DFT-LDA gives Si-doped monoclinic HfO₂ (P21/c) with 3.12% of cation sites doped and uncompensated O vacancies on 3.12% of O sites (stress-free, one quasi-random Hf31SiO62 cell) (remark: not checked against measurements) a theoretical E_gap (counting any defect levels) of 1.3 eV. HSE06 on r²SCAN+rVV10 geometries predicts that the polar Pca2₁ phase of ZrO₂ with 6.25 cat.% Y and compensating vacancies on 1.56% of O sites ((001) film at +3% biaxial strain, one quasi-random Zr30Y2O63 cell, uniform polarization reversal with oxygen crossing the cation planes, through Pbcm) has a theoretical E_gap (at the transition state) of 4.3 eV. HSE06 on r²SCAN+rVV10 geometries gives the polar Pca2₁ phase of HfO₂ with 6.25 cat.% Nd and compensating vacancies on 1.56% of O sites ((111) film at +2% biaxial strain, one quasi-random Hf30Nd2O63 cell) (remark: not checked against measurements; 4f levels left out) a theoretical E_gap (counting any defect levels) of 5.0 eV. HSE06 on r²SCAN+rVV10 geometries predicts that WZ AlN (bulk) (stress-free) (remark: not checked against measurements) has a theoretical E_gap of 5.7 eV. HSE predicts that the polar Pca2₁ phase of Hf₀.₅Zr₀.₅O₂ with 18.8 cat.% Yb and compensating vacancies on 4.69% of O sites (stress-free, one quasi-random Hf13Zr13Yb6O61 cell) (remark: not checked against measurements; the polar phase is strongly distorted; 4f levels left out) has a theoretical E_gap (counting any defect levels) of 5.0 eV. r²SCAN+rVV10 gives the 180° domain wall on (10-10) in wurtzite InN (the zigzag inversion boundary IDB*, at +4% biaxial strain across the polar axis) (remark: not checked against measurements; one structure has almost no gap; small changes of the gap are unreliable) a theoretical E_gap (of a single domain, on the supercell's k-mesh) of 0.1 eV, a theoretical E_gap (with the walls, on the supercell's k-mesh) of 0.0 eV, a VBM position relative to the single-domain VBM of 0.05 eV and a conduction band edge relative to a single domain's of -0.03 eV. HSE gives wurtzite ZnO with Mg on 16.7% of the cation sites (stress-free, one quasi-random Zn40Mg8O48 cell) (remark: this method missed its lab check) a theoretical E_gap (counting any defect levels) of 2.9 eV. HSE06 on r²SCAN+rVV10 geometries gives polar orthorhombic (Pca21) Hf0.5Zr0.5O2 with Y on 6.25% of the cation sites, compensating vacancies on 1.56% of the O sites and uncompensated vacancies on 1.56% of the O sites (stress-free, one quasi-random Hf15Zr15Y2O62 cell) (remark: not checked against measurements) a theoretical E_gap (counting any defect levels) of 1.9 eV. DFT-LDA gives rock salt AlN with Dy on 8.33% of the cation sites (stress-free, one quasi-random Al44Dy4N48 cell) (remark: the same calculation in HSE06 missed its lab check; 4f levels left out) a theoretical E_gap (counting any defect levels) of 2.7 eV. HSE06 on r²SCAN+rVV10 geometries gives polar orthorhombic (Pca21) ZrO2 with Ga on 12.5% of the cation sites and compensating vacancies on 3.12% of the O sites (stress-free, one quasi-random Zr28Ga4O62 cell, lowest unconstrained path found for polarization reversal in 32 formula units) (remark: the polar phase is strongly distorted; the saddle is unconfirmed) a theoretical E_gap (at the transition state) of 5.2 eV. GGA-PBEsol predicts that HfO₂ in the tetragonal P42/nmc phase with 6.25% silicon substitution on the cation sublattice (clamped to the polar phase's (001) plane at -2% biaxial strain, in its own lowest orientation, one quasi-random Hf30Si2O64 cell) (remark: not checked against measurements; the tetragonal cell is distorted, and is tetragonal only on average) has a theoretical E_gap (counting any defect levels) of 4.4 eV. HSE06 on r²SCAN+rVV10 geometries gives 7L-MoS₂ in the AbA/BcB/CaC/AbA/BcB/CaC/AbA stacking configuration (sites lettered from the bottom, anions in capitals) (remark: not checked against measurements) a theoretical E_gap of 1.3 eV. r²SCAN+rVV10 predicts that the 180° domain wall on the (112̄0) plane in wurtzite MgSe (the armchair inversion boundary) (remark: not checked against measurements; small changes of the gap are unreliable) has a theoretical E_gap (of a single domain, on the supercell's k-mesh) of 3.3 eV, a theoretical E_gap (with the walls, on the supercell's k-mesh) of 3.3 eV, a VBM position relative to the single-domain VBM of 0.08 eV and a conduction band edge relative to a single domain's of 0.02 eV. GGA-PBEsol gives the antipolar Pbca phase of HfO₂ with La and W substituted on 12.5% and 6.25% of the cation sites, respectively (stress-free, one quasi-random Hf26La4W2O64 cell) (remark: not checked against measurements) a theoretical E_gap (counting any defect levels) of 2.4 eV. HSE06 on r²SCAN+rVV10 geometries gives Mg/Ti co-substituted wurtzite GaN with cation-site fractions of 16.7% Mg and 16.7% Ti ((0001) film at 0% biaxial strain, one quasi-random Ga32Mg8Ti8N48 cell) (remark: this method missed its lab check) a theoretical E_gap (counting any defect levels) of 2.8 eV. HSE06 on r²SCAN+rVV10 geometries gives Sc/Nb co-doped tetragonal HfO₂ (P42/nmc) with 3.12% Sc and 3.12% Nb on the cation sites (stress-free, one quasi-random Hf30ScNbO64 cell) (remark: not checked against measurements) a theoretical E_gap (counting any defect levels) of 4.9 eV. HSE gives wurtzite Al₀.₆₇Sc₀.₃₃N alloyed with B at 8.33% of the cation sites (stress-free, one quasi-random Al28Sc16B4N48 cell) (remark: this method missed its lab check) a theoretical E_gap (counting any defect levels) of 3.6 eV. HSE06 on r²SCAN+rVV10 geometries gives polar Pca2₁ orthorhombic HfO₂ ((011) film at +3% biaxial strain, lowest unconstrained path found for polarization reversal in 32 formula units) a theoretical E_gap (at the transition state) of 6.0 eV. GGA-PBEsol predicts that rock-salt GaN co-doped with 4.17 at.% Ca and 4.17 at.% Zr (cation basis) (stress-free, one quasi-random Ga44Ca2Zr2N48 cell) (remark: the same calculation in HSE06 missed its lab check) has a theoretical E_gap (counting any defect levels) of 0.6 eV. r²SCAN predicts that ZrO₂ + 6.25 at.% Ga (cation basis), orthorhombic Pbca, antipolar, with 1.56% of O sites empty to balance the dopant charge (stress-free, one quasi-random Zr30Ga2O63 cell) (remark: not checked against measurements) has a theoretical E_gap (counting any defect levels) of 4.1 eV. HSE06 on r²SCAN+rVV10 geometries predicts that the (010) 180° domain wall in orthorhombic Pca21 ZrO₂ (with the tetragonal pattern reversed and the polar layers in register, which is locally Pbca, at -1% biaxial strain across the polar axis) (remark: not checked against measurements) has a theoretical E_gap (of a single domain, on the supercell's k-mesh) of 5.5 eV, a theoretical E_gap (with the walls, on the supercell's k-mesh) of 5.5 eV, a VBM position relative to the single-domain VBM of -0.01 eV and a conduction band edge relative to a single domain's of -0.04 eV. DD-PBE0 on r²SCAN+rVV10 geometries predicts that rutile TiO₂ ((101) film strained 50% of the way to the lattice of MoO2, space group P1) (remark: not checked against measurements; its symmetry isn't settled) has a theoretical E_gap of 3.1 eV. r²SCAN+rVV10 gives an antiparallel bilayer of WSe2 in AbA CbC stacking (sites lettered from the bottom, anions in capitals) (remark: not checked against measurements) a theoretical E_gap of 1.6 eV. HSE06 on r²SCAN+rVV10 geometries predicts that wurtzite GaN alloyed with B at 16.7% of the cation sites ((0001) film at -1% biaxial strain, one quasi-random Ga40B8N48 cell) (remark: this method missed its lab check) has a theoretical E_gap (counting any defect levels) of 3.6 eV.